| Crystal | Symmetry | Case | Method | Result |
|---|---|---|---|---|
| MgSc2SiO6 | P-6m2 | - | r²SCAN | calculated minimum vertical band gap 2.691 eV |
| PNO | Cc, monoclinic | - | AM05 | transverse wave speed cT in a polycrystalline solid 4.339 km s⁻¹; Debye characteristic temperature from elastic data 612.4 K |
| VAu3 | Pm-3m | spins tetrahedral | r²SCAN | D(E) averaged from about 0.4 eV below to about 0.4 eV above EF 0.769 states/eV per atom; maximum local spin moment 2.609 μ_B; ΔE vs. the state converged from a ferromagnetic initial guess 96.50 meV per V atom |
| PbMgSSe | R3m, rhombohedral | - | PBEsol | volume per atom 23 Å^3/atom |